Computed values

[r2SCAN+U] Mn4CrF10 (space group R-3m): first-order pressure coefficient of the electronic gap = 0.7 meV/GPa, calculated band-gap deformation potential dE_g/d ln V = -0.08 eV, calculated logarithmic volume derivative of the minimum direct bandgap = -0.13 eV, volume dependence of the magnetic moment, ∂ln m/∂ln V = 0.05, bulk modulus = 110 GPa
[r2SCAN+U] VP2O7 (space group P-1, No. 2): first-order pressure coefficient of the electronic gap = 23.3 meV/GPa, calculated band-gap deformation potential dE_g/d ln V = -0.95 eV, calculated logarithmic volume derivative of the minimum direct bandgap = -1.10 eV, volume dependence of the magnetic moment, ∂ln m/∂ln V = 0.05, bulk modulus = 40.6 GPa